fluorinated HfO2(001) (monoclinic), 7.6 bridging F nm⁻², after adsorption of 1.9 HF nm⁻², reaction HF(g) → HF(surface, split or whole), in-plane supercell area: 1.05 nm2 by HSE06//r²SCAN+rVV10 (remark: not checked against measurements; the starting surface has a lower form) => cumulative average reaction energy up to this coverage, starting from zero -1.49 eV, mean differential reaction energy over the coverage step from 0.9 per nm² to this coverage -1.59 eV